Calculated properties

Compound; Space group; Case; Theory; Remark; E_bind for (Zn_Al–V_Al)^0 from Zn_Al^-1 + V_Al^+1 (> 0 is attractive) [eV]
α-Al2O3; R-3c; Zn on Al's site next to a vacancy of Al; r²SCAN; "Zn_Al–v_Al(0) can rearrange into a lower defect; Zn_Al–v_Al can rearrange into a lower defect; the host may rearrange around v_Al(+1); v_Al can rearrange into a lower defect"; 0.82